| crystal | symmetry | case | theory | remark | calculated band gap [eV] | expt. |
|---|---|---|---|---|---|---|
| Ta8Au | I4/mmm | (001) surface, 6.8 Å film | mTASK | - | 0.00 | - |
| Mn2FeAs | F-43m | - | r2SCAN | doubtful | 0.00 | - |
| Co₃Ni₃GeSi₅ | Pmm2, no. 25 | - | r2SCAN | - | 0.00 | - |
| ordered GaAs₀.₈Sb₀.₂ | I-4, no. 82 | (100)-oriented surface, 4.5 Å thick layer | HSE06 | - | 0.00 | - |
| Au2HgSiSTe2Se | Cm | - | PBEsol | - | 0.15 | - |
| SrCuSn₂ | - | (001) slab, thickness ≈ 9 Å, Al substituted for the outermost Sn | PBEsol | - | 0.00 | - |
| YMnGe | - | (001) slab, thickness: approx. 14 Å, indexing: ordered cell, substitution: Mg for outermost Y | HSE06 | - | 0.00 | - |
| Au2Ga2Sb | P63/mmc | (0001) surface, 12.8 Å film | HISS+SOC | - | 0.00 | - |
| Nb4NiAs | P4/mcc | (101) surface, 5.8 Å film | r2SCAN | - | 0.00 | - |
| tellurium (Te) | Pm-3m, no. 221 | - | MVS | - | 0.00 | Te (P3121): band gap 0.33 eV (0 K) |
| CuMnBiSe3 | P21/m | (010) surface, 5.9 Å film | PBEsol+DMFT | not the ground state | 0.00 | - |
| Sr6Rh2Ag | P-31m | - | HSE06 | - | 0.00 | - |
| Ga₃N₂P | Imm2, no. 44 | (100)-oriented surface, 10.2 Å thick layer | HSE06 | - | 2.45 | - |
| ordered Sr₃In₀.₅Al₀.₅ | I4/mmm, no. 139 | (100)-oriented surface, 8.6 Å thick layer | PBEsol | - | 0.00 | - |
| TaNb₁₁ | - | (001) slab, slab thickness of about 15 Å | HSEsol | - | 0.00 | - |
| ordered Al₀.₆In₀.₄P₀.₆Sb₀.₄ | Imm2, no. 44 | - | GW (G0W0@r2SCAN) | - | 1.65 | - |